Simulation summary

r2SCAN meta-GGA gives iron incorporated on the chromium sublattice (FeCr) in TiCrC2 (space group R-3m) (1 in 7) an electronic density of states near the Fermi level (within about 0.4 eV) of 0.435 states/eV per atom, an electron spin polarization in an energy window around EF of 43.46 %, a net spin magnetic moment per cell of 13.19 μ_B and a highest spin magnetic moment among all atomic sites of 2.372 μ_B.
DFT-LDA predicts that a neutral tungsten-on-niobium antisite defect (WNb) in NbWTe4 (space group P-6m2) (24-atom cell) (remark: doubtful) has an electronic density of states near the Fermi level (within about 0.4 eV) of 0.357 states/eV per atom.
r2SCAN meta-GGA predicts that a neutral Th interstitial in ThRh3 (space group Pm-3m) (32-atom cell) has an electronic density of states near the Fermi level (within about 0.4 eV) of 0.911 states/eV per atom.
r2SCAN meta-GGA predicts that a neutral nitrogen vacancy defect (VN) (next to 6 Hf) in Hf3InN4 (space group Pm-3m) (32-atom cell) has an electronic density of states near the Fermi level (within about 0.4 eV) of 0.233 states/eV per atom.
GGA-PBE gives Ba2TiTaO6 (space group P4/mmm) (remark: doubtful: the average over energy may be far from the value at the Fermi level itself, and can even change the other way) an electronic density of states near the Fermi level (within about 0.4 eV) of 0.218 states/eV per atom.
optB88-vdW predicts that Ir substituting for Ru (next to 8 Ru and 4 Ta) in TaNbRu6 (space group P4/mmm) (1 in 24) has an electronic density of states near the Fermi level (within about 0.4 eV) of 1.100 states/eV per atom.
GGA-PBEsol gives the (10-10) face of tungsten mononitride (space group P63mc) (5.0 Å film) (remark: doubtful) an electronic density of states near the Fermi level (within about 0.4 eV) of 0.796 states/eV per atom.
r²SCAN+rVV10 predicts that Zr2As3Se (space group P4mm) has an electronic density of states near the Fermi level (within about 0.4 eV) of 0.209 states/eV per atom.
DFT-LDA predicts that TaNbWS6 (space group Cm) (remark: doubtful: the average over energy may be far from the value at the Fermi level itself, and can even change the other way) has an electronic density of states near the Fermi level (within about 0.4 eV) of 0.392 states/eV per atom.
DFT-LDA gives HfTaN2 (space group P-6m2) an electronic density of states near the Fermi level (within about 0.4 eV) of 0.326 states/eV per atom.
r²SCAN+D4 gives aluminum on a lattice site (AlAu) in gold (1 in 27) (remark: doubtful) an electronic density of states near the Fermi level (within about 0.4 eV) of 0.234 states/eV per atom.
WC gives PdAu (space group Pm-3m) (remark: doubtful) an electronic density of states near the Fermi level (within about 0.4 eV) of 0.641 states/eV per atom.
PW91 predicts that a neutral osmium vacancy defect (Va_Os) in Ta2VOs (space group Fm-3m) (32-atom cell) has an electronic density of states near the Fermi level (within about 0.4 eV) of 0.860 states/eV per atom.
r²SCAN+SOC predicts that Pb substituting for Cu in CuAl (space group P-6m2) (1 in 18) has an electronic density of states near the Fermi level (within about 0.4 eV) of 0.307 states/eV per atom.
DFT-LDA gives tin incorporated on the hafnium sublattice (SnHf) (site 2 of 2) in Hf2ZrSe3Te3 (space group P3m1) (1 in 8) an electronic density of states near the Fermi level (within about 0.4 eV) of 0.256 states/eV per atom.
r2SCAN meta-GGA predicts that Ge3C (space group R3m) has an electronic density of states near the Fermi level (within about 0.4 eV) of 0.109 states/eV per atom.
DFT-LDA gives oxygen incorporated on the carbon sublattice (OC) in TaNb2CN2 (space group C2) (under +2.4% of biaxial strain in the (100) plane (on the ordered crystal's own axes), 1 in 4) an electronic density of states near the Fermi level (within about 0.4 eV) of 0.289 states/eV per atom.
rev-vdW-DF2 predicts that BaPtSi3 (space group I4mm) has an electronic density of states near the Fermi level (within about 0.4 eV) of 0.308 states/eV per atom.
DFT-LDA gives bromine incorporated on the selenium sublattice (BrSe) (site 5 of 6) in HfZrTiSe6 (space group P3m1) (16.7% Br) an electronic density of states near the Fermi level (within about 0.4 eV) of 0.359 states/eV per atom.
r²SCAN+rVV10 predicts that a neutral Pd vacancy in CoPdNi (space group P3m1) (27-atom cell) has an electronic density of states near the Fermi level (within about 0.4 eV) of 1.015 states/eV per atom, an electron spin polarization in an energy window around EF of -70.22 %, a net spin magnetic moment per cell of 26.29 μ_B and a highest spin magnetic moment among all atomic sites of 2.122 μ_B.
GGA-PBEsol gives WMo2CrN4 (space group P-3m1) an electronic density of states near the Fermi level (within about 0.4 eV) of 0.475 states/eV per atom.
GGA-PBEsol predicts that chlorine incorporated on the carbon sublattice (ClC) (site 3 of 3) in Hf2Zr2C3 (space group R3m) (8.33% Cl) has an electronic density of states near the Fermi level (within about 0.4 eV) of 0.453 states/eV per atom.
revPBE gives As substituting for Ge in SnGe (space group F-43m) (12.5% As) (remark: doubtful) an electronic density of states near the Fermi level (within about 0.4 eV) of 0.171 states/eV per atom.
GGA-PBE gives B substituting for C (site 2 of 2) in Si2CGe (space group P3m1) (12.5% B) an electronic density of states near the Fermi level (within about 0.4 eV) of 0.122 states/eV per atom.